DFT results

Within GGA-PBEsol, PbCdAg2S3Te in Cm is found to have a ΔEf of -0.19 eV/atom.
Ga3In5Te8 in Pm (ε_biax = +1.5% in the (001) plane) was studied in LDA, where its mean in-plane stress σ∥ (positive = tensile) equals 1.396 GPa.
Within rev-vdW-DF2, GaSb3S3Te3 in Pm (-1% uniaxial strain along [010]) is found to have an energy relative to the unstrained structure of 0.659 meV/atom and a σ (uniaxial, tension positive) of -0.751 GPa.
Within r2SCAN+SOC, Co5Mo3 in P4/mmm (remark: not the ground state) is found to have a calculated E_gap of 0.00 eV.
CdNiF6 in R-3 was studied in r²SCAN (remark: doubtful), where its harmonic average of the effective mass of holes over crystal directions equals 4.210 m0.
PdAuAg2Sn6 in P2 (-0.8% uniaxial strain along [100]) was studied in GGA-PBEsol, where its calculated E_gap equals 0.00 eV.
Within GGA-PBEsol, In2SnS in P1 is found to have a DOS within ~0.4 eV of EF of 0.245 states/eV per atom and an energy relative to the I-42d ordering of 47.87 meV/atom.
Ga3Co2Zr3 in P-62m was studied in HSE, where its DOS within ~0.2 eV of EF equals 0.263 states/eV per atom.